First-principles data

Nb4ZnC2P (space group P-6m2, hexagonal) | AM05 | density of states within about 0.2 eV of the Fermi level 0.307 states/eV per atom
intermetallic NiIn2 (space group P4/mmm, tetragonal) | HSE06 | density of states within about 0.2 eV of the Fermi level 0.392 states/eV per atom | mean Fermi velocity 9.161 10⁵ m/s | shear modulus (Hill average) 40.07 GPa | Young's modulus (Hill average) 104.6 GPa | elastic constant C11 153.8 GPa | elastic constant C12 42.43 GPa